DFT results

Calculations on TiCu2Al (Fm-3m) with mBEEF yield an E_f of -0.4 eV atom⁻¹.
Calculations on HfRu₂Sc₂ (P-3m1) with PBEsol yield an E_f of -0.4 eV atom⁻¹.
With MACE-MPA-0 (machine-learned potential), we obtain for Al₂C₄MoTi₅ (P-3m1) an E_f of -0.7 eV atom⁻¹.
Calculations on Al₃In₃NP₅ (P3m1) with LDA yield an E_f of -0.4 eV atom⁻¹.
Calculations on Br₃Cl₃Cs₂Ga₂ (P1) with PBEsol yield an E_f of -1.5 eV atom⁻¹.
Calculations on Cu₄In₂TiZr (P4/mmm) with AM05 yield an E_f of -0.2 eV atom⁻¹.
With HSE06, we obtain for PdRh₂Sn (I4/mmm) (remark: doubtful: it includes the strain energy of another functional's geometry) an E_f of -0.4 eV atom⁻¹.
Calculations on BBaO₃ (P1) with RPA@r2SCAN yield an E_f of -2.6 eV atom⁻¹.